Relaxed structures from a DFT study of Cu on In's site at the In core of the 30° Shockley partial in InP (F-43m)

They can include metastable forms and reference structures, such as a clean host or a free molecule. Learned potentials proposed many of the starting structures, and made any amorphous part.

The defect in the perfect supercell (CuIn287P288, charge -1, net moment 1 μB), relaxed in r2SCAN:
576
Lattice="21.7031 -20.4618 0 21.7031 20.4618 0 0 0 16.707" pbc="T T T"
P 21.7 -17.911 -0.001
P 24.12 -14.493 -0.001
In 19.291 -13.648 -0.001
P 12.059 -11.088 -0.001
P 19.294 -11.088 -0.001
In 14.47 -10.234 -0.001
In 21.707 -10.233 -0.001
P 14.469 -7.675 0
P 21.707 -7.675 0
In 9.644 -6.82 -0.001
In 16.881 -6.821 0
In 24.122 -6.822 0
P 9.644 -4.262 -0.001
P 16.879 -4.263 0
P 24.114 -4.264 0
P 31.343 -4.262 0.004
In 4.817 -3.409 -0.001
In 12.055 -3.407 0
In 19.291 -3.409 0
In 26.529 -3.413 -0.001
P 4.821 -0.85 -0.001
P 19.29 -0.851 0
P 26.525 -0.854 0
P 12.056 -0.848 0
In 7.232 0.007 -0.001
In 14.467 0.008 0
In 21.703 0.001 0
P 7.238 2.566 -0.001
P 14.467 2.565 -0.001
P 21.702 2.558 0
P 28.937 2.556 -0.001
In 9.649 3.428 -0.002
In 16.879 3.422 -0.001
In 24.114 3.411 0
In 31.351 3.4 -0.001
P 9.655 5.986 -0.001
P 24.114 5.968 0
P 31.35 5.961 -0.001
In 19.289 6.828 0
In 26.525 6.82 -0.001
In 33.761 6.814 -0.001
P 19.289 9.381 0
P 26.526 9.379 -0.001
In 21.696 10.232 -0.001
In 28.937 10.229 -0.001
P 28.936 12.788 -0.001
In 24.105 13.64 -0.002
P 24.109 16.199 -0.002
In 35.005 -6.853 2.008
In 20.495 -17.057 2.087
P 20.5 -14.497 2.087
P 27.736 -14.49 2.088
In 15.675 -13.649 2.086
In 22.913 -13.642 2.087
P 15.676 -11.089 2.087
P 22.916 -11.083 2.087
P 30.151 -11.075 2.087
In 10.853 -10.234 2.088
In 18.088 -10.234 2.087
In 25.331 -10.228 2.086
In 32.566 -10.21 2.08
P 10.851 -7.675 2.088
P 18.088 -7.675 2.088
P 25.334 -7.671 2.086
P 32.565 -7.66 2.079
In 13.263 -6.821 2.088
In 20.501 -6.822 2.088
In 27.754 -6.82 2.08
P 6.026 -4.262 2.087
P 13.261 -4.262 2.088
P 20.496 -4.263 2.089
P 27.731 -4.262 2.089
P 34.956 -4.282 2.075
In 8.437 -3.407 2.087
In 15.673 -3.408 2.088
In 22.91 -3.411 2.088
In 30.147 -3.415 2.085
In 37.361 -3.431 2.076
P 1.2 -0.856 2.086
P 22.908 -0.853 2.089
P 30.141 -0.854 2.088
P 37.372 -0.866 2.084
P 8.438 -0.849 2.087
P 15.672 -0.85 2.088
In 3.61 -0.001 2.087
In 10.85 0.008 2.087
In 18.084 0.005 2.088
In 25.321 -0.002 2.088
In 32.562 -0.027 2.076
In 39.779 -0.012 2.086
P 32.557 2.539 2.083
P 39.788 2.55 2.087
P 3.616 2.558 2.087
P 10.851 2.566 2.087
P 18.084 2.561 2.088
P 25.32 2.557 2.088
In 6.028 3.415 2.088
In 13.262 3.426 2.087
In 20.496 3.413 2.088
In 27.732 3.408 2.087
In 34.966 3.396 2.084
P 13.262 5.981 2.084
P 20.496 5.969 2.088
P 27.732 5.967 2.088
P 34.967 5.958 2.086
In 8.445 6.833 2.088
In 15.672 6.844 2.083
In 22.907 6.822 2.088
In 30.145 6.816 2.087
P 15.668 9.397 2.076
P 22.908 9.379 2.088
P 30.144 9.376 2.088
In 18.08 10.236 2.09
In 25.318 10.231 2.087
P 18.065 12.788 2.073
P 25.317 12.789 2.087
In 20.474 13.635 2.081
In 27.728 13.641 2.087
P 20.485 16.194 2.082
In 22.894 17.047 2.085
P 21.702 -17.907 4.176
In 24.113 -17.052 4.176
P 16.882 -14.499 4.176
P 24.117 -14.494 4.176
In 19.294 -13.644 4.176
In 26.53 -13.638 4.176
P 12.059 -11.088 4.176
P 19.296 -11.085 4.176
P 26.532 -11.081 4.177
In 14.471 -10.234 4.176
In 21.709 -10.232 4.175
In 28.947 -10.226 4.175
P 14.47 -7.675 4.176
P 21.709 -7.673 4.176
P 28.945 -7.669 4.177
In 9.644 -6.821 4.176
In 16.882 -6.821 4.177
In 24.125 -6.822 4.174
In 31.365 -6.823 4.166
P 9.643 -4.262 4.176
P 16.878 -4.262 4.177
P 24.114 -4.264 4.177
P 31.348 -4.263 4.176
P 38.575 -4.27 4.171
In 4.815 -3.411 4.175
In 12.055 -3.407 4.176
In 19.291 -3.409 4.177
In 26.528 -3.413 4.176
In 33.767 -3.428 4.162
P 4.819 -0.852 4.175
P 19.289 -0.851 4.177
P 26.526 -0.853 4.177
P 33.759 -0.864 4.174
P 40.99 -0.858 4.175
P 12.055 -0.849 4.176
In 7.231 0.003 4.176
In 14.466 0.007 4.176
In 21.703 0 4.177
In 28.94 -0.003 4.176
In 36.17 -0.013 4.172
P 36.172 2.549 4.175
P 7.234 2.56 4.176
P 14.466 2.564 4.176
P 21.702 2.558 4.177
P 28.938 2.556 4.176
In 9.646 3.418 4.176
In 16.878 3.42 4.176
In 24.114 3.41 4.177
In 31.353 3.399 4.172
In 38.582 3.403 4.175
P 9.648 5.974 4.176
P 16.876 5.976 4.173
P 24.114 5.968 4.177
P 31.351 5.96 4.174
In 12.06 6.835 4.176
In 19.289 6.824 4.176
In 26.525 6.82 4.176
In 33.763 6.813 4.175
P 12.06 9.388 4.174
P 19.291 9.378 4.177
P 26.526 9.379 4.176
In 14.475 10.243 4.173
In 21.699 10.232 4.176
In 28.938 10.229 4.176
P 14.458 12.795 4.161
P 21.694 12.79 4.171
P 28.936 12.788 4.176
In 16.87 13.63 4.17
In 24.104 13.64 4.174
P 24.108 16.198 4.174
In 19.279 17.043 4.174
In 21.696 20.457 4.176
In 20.496 -17.055 6.264
P 20.499 -14.496 6.265
P 27.734 -14.491 6.265
In 15.677 -13.646 6.264
In 22.911 -13.642 6.265
P 15.678 -11.086 6.265
P 22.913 -11.084 6.265
P 30.148 -11.078 6.266
In 10.853 -10.235 6.264
In 18.09 -10.233 6.265
In 25.327 -10.23 6.266
P 10.851 -7.675 6.265
P 18.09 -7.674 6.265
P 25.326 -7.672 6.266
P 32.556 -7.668 6.266
In 13.263 -6.821 6.265
In 20.504 -6.822 6.265
In 27.742 -6.821 6.266
In 34.973 -6.826 6.265
P 6.024 -4.263 6.264
P 13.261 -4.262 6.265
P 20.496 -4.263 6.265
P 27.732 -4.262 6.265
P 34.962 -4.267 6.263
In 8.435 -3.409 6.265
In 15.672 -3.407 6.265
In 22.909 -3.412 6.265
In 30.149 -3.415 6.265
In 37.373 -3.422 6.263
P 1.202 -0.854 6.264
P 8.437 -0.851 6.265
P 22.908 -0.853 6.265
P 30.142 -0.855 6.264
P 37.374 -0.86 6.264
P 15.671 -0.849 6.265
In 3.613 0 6.265
In 10.849 0.005 6.265
In 18.083 0.006 6.265
In 25.321 -0.001 6.265
In 32.558 -0.011 6.263
In 39.784 -0.008 6.264
P 3.617 2.558 6.265
P 10.85 2.562 6.265
P 18.082 2.563 6.266
P 25.32 2.557 6.265
P 32.556 2.55 6.264
P 39.788 2.553 6.264
In 6.028 3.414 6.265
In 13.262 3.42 6.266
In 20.495 3.412 6.265
In 27.733 3.409 6.264
In 34.968 3.402 6.264
P 13.262 5.975 6.266
P 20.496 5.968 6.265
P 27.733 5.968 6.264
P 34.968 5.963 6.264
In 8.444 6.828 6.266
In 15.675 6.83 6.266
In 22.906 6.822 6.265
In 30.146 6.814 6.264
P 15.672 9.383 6.266
P 22.908 9.379 6.265
P 30.145 9.374 6.264
In 10.86 10.238 6.266
In 18.083 10.233 6.265
In 25.318 10.232 6.264
P 18.081 12.789 6.263
P 25.315 12.79 6.264
In 20.489 13.637 6.264
In 27.726 13.641 6.264
P 20.491 16.197 6.264
In 22.9 17.048 6.264
P 21.703 -17.907 8.353
In 24.113 -17.052 8.354
P 16.882 -14.498 8.353
P 24.117 -14.494 8.354
In 19.294 -13.644 8.354
In 26.53 -13.638 8.354
P 12.059 -11.088 8.353
P 19.296 -11.085 8.354
P 26.532 -11.081 8.354
In 14.471 -10.234 8.353
In 21.709 -10.232 8.355
In 28.947 -10.225 8.357
P 14.47 -7.675 8.353
P 21.71 -7.673 8.355
P 28.947 -7.669 8.356
In 9.644 -6.821 8.353
In 16.882 -6.821 8.353
In 24.125 -6.822 8.357
In 31.366 -6.822 8.367
P 9.643 -4.262 8.353
P 16.878 -4.262 8.353
P 24.114 -4.263 8.354
P 31.348 -4.263 8.353
P 38.576 -4.269 8.355
In 4.816 -3.411 8.354
In 12.055 -3.407 8.354
In 19.291 -3.409 8.354
In 26.528 -3.413 8.354
In 33.767 -3.426 8.363
P 4.82 -0.852 8.354
P 19.289 -0.851 8.353
P 26.526 -0.853 8.353
P 33.759 -0.863 8.353
P 40.991 -0.858 8.353
P 12.055 -0.849 8.354
In 7.231 0.003 8.354
In 14.466 0.008 8.354
In 21.703 0 8.353
In 28.94 -0.003 8.353
In 36.17 -0.012 8.355
P 7.234 2.56 8.354
P 14.466 2.565 8.356
P 21.702 2.558 8.353
P 28.938 2.557 8.353
P 36.172 2.55 8.353
In 9.646 3.419 8.354
In 16.878 3.421 8.356
In 24.114 3.411 8.353
In 31.353 3.399 8.355
In 38.582 3.403 8.354
P 9.648 5.974 8.355
P 16.876 5.977 8.359
P 24.114 5.968 8.353
P 31.351 5.96 8.354
In 12.06 6.836 8.356
In 19.289 6.824 8.354
In 26.526 6.821 8.353
In 33.763 6.814 8.354
P 12.06 9.388 8.359
P 19.291 9.379 8.353
P 26.526 9.379 8.353
In 14.475 10.244 8.36
In 21.699 10.232 8.353
In 28.938 10.229 8.352
P 14.459 12.796 8.369
P 21.695 12.79 8.356
P 28.936 12.788 8.352
In 16.871 13.631 8.357
In 24.105 13.64 8.354
P 24.108 16.199 8.354
In 19.28 17.043 8.354
In 21.697 20.457 8.353
In 20.495 -17.056 10.442
P 20.501 -14.497 10.442
P 27.736 -14.489 10.443
In 15.675 -13.649 10.442
In 22.913 -13.641 10.443
P 15.676 -11.089 10.442
P 22.917 -11.083 10.444
P 30.152 -11.074 10.445
In 10.853 -10.234 10.441
In 18.088 -10.234 10.442
In 25.332 -10.228 10.445
P 10.851 -7.675 10.441
P 18.088 -7.675 10.442
P 25.335 -7.67 10.446
In 13.263 -6.821 10.441
In 20.501 -6.822 10.442
P 6.026 -4.262 10.442
P 13.261 -4.262 10.442
P 20.496 -4.263 10.442
P 27.731 -4.262 10.441
P 34.957 -4.279 10.449
In 8.437 -3.407 10.442
In 15.673 -3.407 10.442
In 22.91 -3.411 10.442
In 30.147 -3.414 10.444
P 1.2 -0.855 10.443
P 22.908 -0.853 10.442
P 30.141 -0.854 10.441
P 37.373 -0.864 10.443
P 8.439 -0.849 10.442
P 15.672 -0.85 10.442
In 3.611 0 10.442
In 10.85 0.009 10.443
In 18.084 0.005 10.442
In 25.321 -0.001 10.442
In 39.78 -0.011 10.442
P 32.556 2.541 10.444
P 3.617 2.558 10.442
P 10.852 2.566 10.444
P 18.084 2.562 10.443
P 25.32 2.557 10.441
P 39.788 2.55 10.442
In 6.029 3.416 10.442
In 13.262 3.427 10.445
In 20.496 3.413 10.442
In 27.732 3.408 10.441
In 34.966 3.396 10.444
P 13.262 5.983 10.447
P 20.496 5.969 10.442
P 27.732 5.968 10.441
P 34.968 5.958 10.443
In 8.446 6.834 10.444
In 15.672 6.847 10.449
In 22.907 6.822 10.441
In 30.145 6.816 10.441
P 22.908 9.379 10.442
P 30.144 9.376 10.441
In 18.079 10.236 10.439
In 25.318 10.231 10.441
P 25.317 12.79 10.442
In 20.476 13.636 10.446
In 27.728 13.641 10.441
P 20.486 16.195 10.445
In 22.896 17.047 10.443
In 32.567 -10.208 10.454
P 32.568 -7.658 10.455
In 27.756 -6.82 10.453
In 35.008 -6.848 10.522
In 37.362 -3.429 10.45
In 32.561 -0.025 10.451
P 15.667 9.4 10.458
P 18.069 12.789 10.452
P 21.701 -17.91 12.53
In 24.113 -17.052 12.531
P 16.881 -14.505 12.531
P 24.121 -14.493 12.531
In 19.292 -13.648 12.531
In 26.534 -13.634 12.533
P 12.059 -11.088 12.53
P 19.294 -11.088 12.53
P 26.541 -11.077 12.533
In 14.47 -10.234 12.53
In 21.707 -10.233 12.531
In 28.958 -10.214 12.539
P 14.469 -7.675 12.53
P 21.707 -7.675 12.53
P 28.973 -7.661 12.54
In 9.644 -6.82 12.53
In 16.881 -6.821 12.53
In 24.122 -6.822 12.531
P 9.644 -4.262 12.53
P 16.879 -4.263 12.53
P 24.114 -4.264 12.53
P 31.344 -4.26 12.525
P 38.562 -4.293 12.533
In 4.817 -3.409 12.53
In 12.055 -3.407 12.53
In 19.291 -3.409 12.53
In 26.529 -3.413 12.531
P 19.29 -0.851 12.53
P 26.525 -0.854 12.53
P 33.76 -0.891 12.537
P 40.984 -0.867 12.53
P 4.822 -0.85 12.53
P 12.056 -0.848 12.531
In 7.233 0.008 12.531
In 14.467 0.008 12.531
In 21.703 0.001 12.53
In 28.94 -0.004 12.531
In 36.163 -0.027 12.537
P 36.17 2.538 12.532
P 7.238 2.566 12.531
P 14.467 2.565 12.531
P 21.702 2.558 12.53
P 28.937 2.556 12.53
In 9.649 3.429 12.532
In 16.879 3.422 12.531
In 24.114 3.411 12.53
In 31.351 3.401 12.53
In 38.579 3.395 12.531
P 9.656 5.987 12.532
P 16.878 5.977 12.533
P 24.114 5.968 12.53
P 31.35 5.962 12.53
In 19.289 6.828 12.53
In 26.525 6.82 12.53
In 33.761 6.814 12.53
In 12.066 6.86 12.536
P 12.079 9.414 12.538
P 19.289 9.381 12.53
P 26.526 9.379 12.53
In 21.697 10.232 12.53
In 28.937 10.229 12.53
In 14.48 10.334 12.544
P 21.696 12.789 12.531
P 28.936 12.788 12.53
In 16.795 13.598 12.536
In 24.105 13.64 12.53
P 24.11 16.199 12.53
In 19.262 17.032 12.534
In 21.69 20.453 12.531
In 31.412 -6.821 12.587
In 33.781 -3.469 12.58
P 14.366 12.871 12.704
In 20.484 -17.07 14.618
P 20.495 -14.507 14.618
P 27.755 -14.471 14.619
In 15.675 -13.649 14.618
In 22.908 -13.647 14.618
P 15.676 -11.089 14.618
P 22.913 -11.087 14.619
P 30.201 -11.029 14.62
In 10.852 -10.234 14.618
In 18.088 -10.234 14.618
In 25.327 -10.23 14.619
In 32.624 -10.104 14.622
P 10.851 -7.675 14.618
P 18.087 -7.675 14.618
P 25.328 -7.673 14.619
P 32.763 -7.535 14.624
In 13.263 -6.821 14.618
In 20.501 -6.822 14.619
In 27.747 -6.823 14.619
Cu 34.983 -6.836 14.619
P 34.907 -4.509 14.612
P 6.026 -4.262 14.618
P 13.261 -4.262 14.618
P 20.496 -4.263 14.619
P 27.732 -4.263 14.619
In 37.283 -3.521 14.615
In 8.437 -3.407 14.618
In 15.673 -3.407 14.619
In 22.91 -3.412 14.619
In 30.151 -3.418 14.618
P 1.203 -0.853 14.618
P 22.908 -0.853 14.619
P 30.142 -0.855 14.618
P 37.346 -0.928 14.617
P 8.439 -0.848 14.618
P 15.673 -0.849 14.619
In 3.614 0.005 14.618
In 10.85 0.009 14.619
In 18.085 0.005 14.619
In 25.321 -0.002 14.618
In 32.56 -0.019 14.618
In 39.755 -0.045 14.617
P 32.555 2.545 14.618
P 39.777 2.525 14.618
P 3.624 2.565 14.618
P 10.853 2.567 14.619
P 18.084 2.562 14.619
P 25.32 2.557 14.618
In 6.037 3.429 14.618
In 13.264 3.427 14.619
In 20.496 3.414 14.619
In 27.732 3.408 14.618
In 34.965 3.398 14.618
P 13.266 5.983 14.619
P 20.496 5.97 14.619
P 27.732 5.967 14.618
P 34.967 5.959 14.618
In 15.674 6.85 14.619
In 22.907 6.823 14.618
In 30.144 6.816 14.618
In 8.468 6.868 14.619
P 15.667 9.399 14.62
P 22.907 9.379 14.618
P 30.144 9.376 14.618
In 18.076 10.24 14.618
In 25.317 10.231 14.618
P 18.067 12.791 14.617
P 25.317 12.79 14.618
In 20.472 13.634 14.618
In 27.728 13.641 14.618
P 20.488 16.193 14.617
In 22.897 17.048 14.618
P 14.36 12.863 16.533
In 24.112 -17.052 16.705
P 16.88 -14.505 16.705
In 26.534 -13.634 16.705
P 26.54 -11.077 16.705
In 28.957 -10.215 16.7
P 28.969 -7.662 16.7
In 31.406 -6.824 16.656
P 38.559 -4.295 16.699
In 33.781 -3.475 16.65
P 33.76 -0.895 16.696
P 40.983 -0.869 16.705
In 28.94 -0.005 16.705
In 36.163 -0.028 16.698
P 36.17 2.537 16.703
In 38.579 3.395 16.704
P 16.878 5.977 16.705
In 12.065 6.858 16.703
P 12.078 9.411 16.703
In 14.48 10.328 16.699
P 21.696 12.789 16.704
In 16.79 13.596 16.694
In 19.26 17.03 16.7
In 21.69 20.453 16.704
